- monoclinic RbPu(SO4)2 [P2/c, no. 13]: r²SCAN computed direct gap Eg^dir 0.95 eV, computed energy gap including spin-orbit interaction 0.79 eV
- triclinic Ti2ON2 [P1, no. 1]: HSE computed direct gap Eg^dir 2.01 eV, computed energy gap including spin-orbit interaction 2.01 eV